Computed values

amorphous phase of In-Ga-Zn-O with 2:1:1 cation stoichiometry, O atom (bonded to 2 In, 1 Ga and 1 Zn; 3.36 Å from the defect) at interstitial H (charge -1; as H on metal; nearest metals In at 1.8 Å, In at 2.3 Å, Zn at 2.4 Å, Zn at 3.0 Å and Zn at 3.1 Å); DFT-r2SCAN (remark: not checked against measurements; a learned potential made the glass; usually not the lowest form at this charge; without the cell's charged background, about 0.2 eV higher per unit of positive charge; with the core hole its sign may differ); initial-state chemical shift of the O 1s binding energy from its mean in the defect-free film 0.55 eV; initial-state ΔBE(O 1s) vs. the same atom without the defect -0.22 eV
Si(100)-(2×1), with one H on each dimer atom, etch step H2O2(g) → H2O (near the surface, with no covalent bond to it) + O (on the site's own Si and its neighbour Si), with the surface's Si-Si parted (the first reaction of H2O2 near the Si-Si back bond of (*O)(*Si)(*SiH)SiH; O inserted in one of its back bonds), 1.18 nm² cell; transition-state theory on RPBE//r²SCAN+rVV10 (remark: r2SCAN+rVV10 missed its lab check on barriers; another bond may react more easily); log10 of the rate per vacant site in s⁻¹ for barrier crossing from the gas phase, 1 Torr and 25 °C -7.6; log10 of the rate per vacant site in s⁻¹ for barrier crossing from the gas phase, 1 Torr and 250 °C -3.4; log10 of the rate per vacant site in s⁻¹ for barrier crossing from the gas phase, 1 Torr and 600 °C -0.9
beta-gallium oxide [C2/m, no. 12], $\mathrm{Fe_{Ga}}$, octahedral Ga site, charge +2, 3 unpaired electrons, no free-carrier scattering, 1e20 defects/cm³, averaged over directions; PBEsol (partly with r²SCAN force constants) + T-matrix and Boltzmann transport (remark: the same calculation in r2SCAN missed its lab check on dopants that give free carriers; the defect's scattering is probably a little low; leaves out scattering by the defect's spin or reorientation; the change in the bonds probably reaches beyond the atoms calculated; probably a little high, from the phonon mesh; sensitive to a small gap between the defect's levels); κ$_L$ reduction at room temperature 13 %; defect-induced thermal resistivity at room temperature 8.6 m K/kW
dissociative electron capture by gaseous BrF$_5$ to give BrF$_4$⁻ and atomic fluorine; CCSD(T)//ωB97X-D3(BJ) (remark: not checked against measurements); reaction threshold energy from thermochemistry at 0 K -2.87 eV
the reaction CH3N* → CH2N* + H* on Si-terminated NiSi2(111); rev-vdW-DF2; carbon-hydrogen distance in the activated complex (bond being broken) 1.47 Å; abs(ν$_{imag}$) at the TS, rigid slab 874 1/cm; net adsorbate charge at the transition state from Bader analysis -1.19 e; ZPE correction to E$_a$,fwd -0.18 eV
interstitial molecular O$_2$ in amorphous In-Ga-Zn-O with In:Ga:Zn of 2:1:3, at a site beside a void where it rests at charge 0 as a triplet O2 molecule, with O bonded to Zn at 2.32 Å, and O bonded to Zn at 2.35 Å; DD-PBE0 (remark: a learned potential made the glass; not checked against measurements, and a related check on crystals missed; one site in one model); (2-/1-) thermodynamic transition level below the conduction band edge 1.23 eV
bare TiN(100), reaction [CH3O]* + Ru(tmm)(CO)3 → [CH3O]Ru(tmm)(CO)2* + CO (Ru(tmm)(CO)3 = tricarbonyl(trimethylenemethane)ruthenium) at a full inhibitor layer of trimethoxy(propyl)silane (bound by Si(nPr)(OMe)3 → SiC5H13O2* + CH3O*; 1.7 per nm²), 1.78 nm² cell; optB88-vdW//r²SCAN+rVV10 (remark: not checked against measurements; from a constrained structure, not a true saddle; the constraint may raise the top); apparent activation energy relative to the separated reactants 1.74 eV
bare Ru(0001), surface Ru atom (bonded to H and 9 Ru, and to Si of the adsorbate; 0.1 Å above the adsorbate-free surface's top heavy atom; one of 4 alike) beside reacted Si2H6 (split into H2Si2 (on Ru) and 4 × H (on Ru)), coverage 0.99 per nm²; PBEsol ΔSCF on r²SCAN+rVV10 geometries (remark: its lab check passed, but had no case like this; other products may be lower); Ru 3d5/2 binding energy (referenced to the Fermi level, calibrated to one measured line) 279.62 eV; Ru 3d5/2 binding energy shift relative to the substrate peak -0.37 eV
gas-phase reaction ZrBr4 + H2S → ZrBr3(SH) + HBr; CCSD(T)//PBE0-D3(BJ) (remark: not checked against measurements; the barrier from the reactants' complex may be much higher); enthalpy of activation at 298 K (one step, relative to separated reactants) 68.2 kJ/mol
the third transition state in the aqueous cleavage of the Ge-O bond of Ge(OH)2F-OSiH3 (a cluster model of SiGe's oxide) by HCl, 3 further explicit waters, etchant at 1 mol/L, its parts already together, associative path; at this point: Ge-O breaks; B3LYP-D4/C-PCM; germanium–oxygen separation along the bond to the leaving group 2.480 Å; modulus of the imaginary frequency ω$_i$ 30 1/cm
amorphous TiO$_2$ with 4.1 OH/nm², reaction Ru(tmm)(CO)3 → Ru(tmm)(CO)2* + CO (Ru(tmm)(CO)3 = tricarbonyl(trimethylenemethane)ruthenium) at a full inhibitor layer of acetylacetone (enol) (bound by Hacac + OH* → C5H7O2* + H2O; 2.0 per nm²), in-plane cell area 1.46 nm²; HSE06-D3(BJ)//r²SCAN+rVV10 (remark: not checked against measurements; an unconfirmed saddle; one patch of a glass that a learned potential made); apparent activation energy relative to the separated reactants 1.19 eV; transition-state energy relative to the adsorbed state 2.12 eV; ΔE‡ shift of the TS level by the inhibitor (inhibited − uninhibited, best site on each) 0.38 eV
bare amorphous InGaZnO$_4$ substrate, F atom (bonded to C; F-C 1.33 Å; one of 3 alike) of intact adsorbed hexafluoroacetylacetone (enol), θ = 0.86 nm⁻²; r²SCAN ΔSCF on r²SCAN+rVV10 geometries (remark: not checked against measurements; one small patch, and a learned potential made the glass; at best metastable, as a reacted form is lower; a bond of the surface opens); ΔBE(F 1s) relative to F in gas-phase hfacH with F–C bond length 1.34 Å -0.28 eV; initial-state part of the F 1s shift (relative to F bonded to C in gaseous Hhfac, 1.34 Å from its heavy neighbour) 0.50 eV; final-state (screening) part of the F 1s shift (relative to F bonded to C in gaseous Hhfac, 1.34 Å from its heavy neighbour) -0.78 eV
P replacing Al at the Σ11(113)[1$\bar{1}$0] symmetric tilt GB of L1_2-Al$_3$Sc, Γ = 1/1.11 atoms/nm²; RPBE (remark: not checked against measurements); impurity segregation energy at the most favourable site with respect to a substitutional lattice site in bulk Al$_3$Sc (negative = exothermic) -0.61 eV
gaseous RuH2(PF3)2⁺, doublet, rearranged, cation of: dihydridobis(trifluorophosphine)ruthenium; ωB97X-D3(BJ); Ru partial atomic charge (Hirshfeld) 0.40 e; Hirshfeld partial charge on each hydrogen atom 0.05 e; Ru Hirshfeld spin population 0.97; Hirshfeld atomic spin population of each H 0.01
rhombohedral YOF [R-3m], Si on F's site; DFT-HSE06 (remark: this charge state isn't settled); closest silicon–oxygen distance, charge state -1 1.91 Å; Si off-site displacement, q = -1 1.74 Å; closest silicon–yttrium distance, charge state -2 2.52 Å; Si off-site displacement, q = -2 0.28 Å; closest silicon–yttrium distance, charge state -3 2.52 Å; Si off-site displacement, q = -3 1.55 Å
amorphous phase of In-Ga-Zn-O with 1:4:1 cation stoichiometry, In atom (neighbours O at 2.08, 2.13, 2.15, 2.25 and 2.27 Å; nearest metal Ga at 2.85 Å; 2.31 Å from the defect) at an O vacancy (charge +1; the missing O was bonded to 1 In, 2 Ga and 1 Zn; nearest metals Ga at 1.8 Å, In at 2.3 Å, Zn at 2.7 Å, Ga at 2.8 Å and Zn at 3.2 Å); LAK on r²SCAN geometries (remark: not checked against measurements; a learned potential made the glass; the isotropic part lacks core polarization; this form is never the stable one in HSE06); ¹¹⁵In isotropic hyperfine coupling constant 907 MHz; principal ¹¹⁵In hyperfine coupling constant of least magnitude 869 MHz; principal value of A(¹¹⁵In) with the second-largest magnitude 872 MHz; ¹¹⁵In hyperfine coupling tensor principal component (largest in magnitude) 980 MHz